ωB97M-V/SMD//B3LYP-D4 run on intermediate in the aqueous cleavage of the Si-F bond of Si(OSiH3)2(OH)-F (a cluster model of fluorinated SiO2) by acid hydrolysis with H3O⁺, 3 further explicit waters, etchant at 1 mol/L, associative path; at this point: adduct finished: Si–F(leaving group) Wiberg bond index = 0.52, IAO charge on the central Si atom = 1.93 e, q_IAO(leaving F) = -0.62 e
r2SCAN on r2SCAN+rVV10 geometries run on bare W(110) surface, Ta atom (in C8H24N4Ta; bonded to 4 N, and to 2 W of the surface) of reacted Ta(NMe2)5 (split into C8H24N4Ta (on W) and C2H6N (on W)), coverage 0.88 × 10¹⁴ cm⁻² (remark: other products may be lower) finished: ground-state Bader charge of Ta = 1.77 e, q_Bader(Ta) with the core hole (hole charge included) = 1.20 e, Bader electrons gained by the adsorbate upon core-hole creation (overestimates the charge transfer) = 1.31
r2SCAN + Landauer transport run on the Si-terminated fluorite CoSi2(111) / 8.2 B atoms per nm² / Si-terminated fluorite CoSi2(111) junction, listed from the bottom up, close-packed rows parallel, the two leads twinned (remark: this method missed its lab check on sharp joins of pure metals; an idealized interface) finished: RA product = 1.33 fΩ m², average reflection probability R = 52.4 %, Landauer conductance per unit area = 0.3943 ×10¹⁵ S/m²
r2SCAN meta-GGA run on amorphous 1:3:6 indium-gallium-zinc oxide, O atom (bonded to 1 Ga and 2 Zn; 2.78 Å from the defect) at interstitial H (charge +1; as a hydroxyl; nearest metals Zn at 2.5 Å, Zn at 2.7 Å, In at 2.7 Å, Zn at 2.7 Å and Ga at 2.8 Å) (remark: such values missed their lab check; a learned potential made the glass; includes a lasting rearrangement of the glass) finished: ¹⁷O quadrupole coupling C_Q (eQV_zz/h) = 6.21 MHz, quadrupolar asymmetry parameter η_Q = 0.35
transition-state theory on rev-vdW-DF2//r2SCAN+rVV10 run on pristine Ru(0001), HfCl4 adsorbed on a full inhibitor layer of diethyl sulfide (bound by Et2S → C2H5S* + C2H5*; 2.5 per nm²), at a gas pressure of 10 Pa, in a 1.57 nm² simulation cell (remark: not checked against measurements; the inhibitors move aside, over an unknown barrier; with estimated vibrations) finished: log10 of the equilibrium fractional coverage of the molecular (non-dissociated) precursor state at 250 °C, ignoring its reactions = -0.7
PBE0-D3(BJ) run on the gas-phase reaction SbH2(NHtBu) → SbH + tBuNH2 (remark: not checked against measurements) finished: reaction enthalpy at 298 K = 71.5 kJ mol⁻¹, entropy change of the reaction at 298 K and 1 bar = 144 J/(mol K)
r2SCAN+rVV10 run on InF3 surface with (01-12) orientation, reaction InBr3* → In vacancy + InBr3(g) at a top In atom (originally bonded to 6 F), in-plane supercell area: 1.17 nm2 (remark: not checked against measurements; a state may be metastable) finished: energy to desorb the etch product = 3.11 eV
ωB97M-V//ωB97X-D3(BJ) run on gas-phase dissociation AlMe(OtBu)⁺ → Al(OtBu) + CH3⁺ (remark: not checked against measurements) finished: 0 K dissociation energy = 4.91 eV
HSE06 hybrid DFT run on zinc-blende GaAs [F-43m], Cd on Ga's site (remark: not checked against measurements) finished: max. stable charge state q = 0.00 e, lowest stable net charge = -1 e
HSE06 + Boltzmann transport with a constant mean free path run on C14 MgZn2, after r2SCAN structural relaxation (remark: the same calculation in r2SCAN missed its lab check) finished: single-band carrier concentration at 295 K from the absolute value of the mean R_H = 1.93 ×10²² cm⁻³, Hall mobility per nm of mean free path at 295 K = 1.99 cm² V⁻¹ s⁻¹
ωB97X-D3(BJ) run on gaseous TiCl(OH)2⁻, triplet, anion of: chlorodihydroxotitanium (remark: a ground state's spin is unsure) finished: net atomic charge of titanium in the Hirshfeld scheme = 0.14 e, net atomic charge of chlorine in the Hirshfeld scheme = -0.46 e, lowest net charge (Hirshfeld) on an individual hydroxido ligand = -0.35 e, highest sum of O and H Hirshfeld charges within one hydroxo ligand = -0.33 e, Hirshfeld N_α − N_β for the Ti atom = 1.88, Hirshfeld N_α − N_β for the Cl atom = 0.06
LAK run on CCdTi2 MAX phase, after r2SCAN structural relaxation finished: a-axis ρ₀λ figure of merit in the constant-mean-free-path approximation = 10.4 ×10⁻¹⁶ Ω m², (ρ₀λ)_c, constant mean free path = 58.7 ×10⁻¹⁶ Ω m², resistivity times electron mean free path (same λ for all states, from the directional mean of the conductivity) = 14.3 ×10⁻¹⁶ Ω m²
r2SCAN ΔSCF on r2SCAN+rVV10 geometries run on hydroxylated α-cristobalite SiO2(101) (single silanols, 4.9 OH/nm²), Cl atom (in AlCl; bonded to Al) of reacted AlCl (turned into AlClHO (with OH from the slab, on O and Si)), coverage 0.61 × 10¹⁴ cm⁻² (remark: its lab check passed, but had no case like this; other products may be lower) finished: binding energy E_b of the chlorine 2p3/2 level with respect to the vacuum level of the surface without adsorbates (calibrated to one measured line) = 204.67 eV
r2SCAN with HSE06 band edges run on 4H-CSi [P6_3mc, No. 186], As_{i} (remark: a lower state may be missing; the guest may have taken a host atom's site) finished: ZPL (e⁻ capture at q = +2) = 1.64 eV, structural relaxation energy after a defect of charge +2 captures an electron = 0.46 eV, mean phonon energy E_ph for capture of an electron by the +2 charge state = 71 meV, lower bound on the Huang–Rhys factor S for electron capture in charge state +2 = 6.5, classical electron capture barrier ΔE_b (initial charge +2) = 0.76 eV, emission FWHM at room temperature for electron capture in charge state +2 = 0.45 eV
CCSD(T)//PBE0-D3(BJ) run on gas-phase reaction Ta(CH3O)5 → Ta(CH3O)4 + CH3O (remark: not checked against measurements) finished: reaction enthalpy at 298 K = 440.4 kJ mol⁻¹
RPBE//r2SCAN+rVV10 run on hydroxylated wurtzite ZnO(0001), with 5.6 bridging OH per nm², etch step *Zn + *OH + HF(g) → *Zn-F + H2O(g) (HF turning OH into H2O), in-plane supercell area: 1.08 nm2 (remark: not checked against measurements; the polar slab has an unscreened field) finished: ΔE (separated reactants → separated products) = -0.45 eV, ΔE_rxn (separated reactants → separated products, most favourable site found) = -0.58 eV